Simulation summary

BN in F-43m, O on N's site next to a vacancy of B, charge -1, spin 1/2, about Cs symmetry, nucleus: N with 4 B at 1.56 to 1.59 Å, 2.44 Å from the atom with the most spin by PBEsol on HSE06 geometries -> ¹⁴N isotropic hyperfine coupling constant 5.34 MHz, axial part b of the ¹⁴N hyperfine interaction (A∥ = a_iso + 2b) 1.94 MHz, ¹⁴N quadrupole coupling constant e²qQ/h 0.06 MHz, site spin magnetisation (Voronoi-cell integration) 0.031 electrons
AlN (aluminum nitride), Tc substituting for Al, charge +1, spin 1/2, about Cs symmetry, nucleus: N with 3 Al at 1.90 to 1.92 Å and 1 Tc at 1.96 Å, 1.96 Å from the atom with the most spin, mean of 2 alike by r2SCAN on HSE06 geometries (remark: in a test radical the isotropic part was over 25% off the all-electron value) -> ¹⁴N isotropic hyperfine coupling constant -0.41 MHz, axial part b of the ¹⁴N hyperfine interaction (A∥ = a_iso + 2b) 1.84 MHz